Sb_Se point defect in suspended monolayer 1T-SnSe2; rev-vdW-DF2 (remark: such values missed their lab check); transition level above valence band (+1/-1): 0.93 eV; transition level below conduction band (+1/-1): -0.22 eV; transition level relative to the vacuum level (+1/-1): -5.24 eV